Calculated properties

aqueous [Cd(C₃H₂O₄)₂(H₂O)₃]²⁻ ion, octahedral, singlet, ligand bound by 3 carboxyl O; ligand, in any protonation state: malonate by B3LYP-D4/C-PCM with no outer waters => minimum Cd–O_carboxyl bond distance 2.265 Å, longest Cd–O(carboxyl) bond length 2.285 Å, shortest cadmium–water bond length 2.373 Å, longest Cd–water bond distance 2.425 Å